Rb4Fe2S5 (P-1, triclinic), (001) facet, S-terminated, with Rb beneath | r²SCAN+rVV10 | perpendicular relaxation of the outermost sulfur atoms away from the slab's central plane -0.08 Å
Heusler Pd2HfSn, (111) facet, terminated by a half-occupied layer of Sn, with Pd beneath | r²SCAN | perpendicular relaxation of the outermost tin atoms away from the slab's central plane -0.20 Å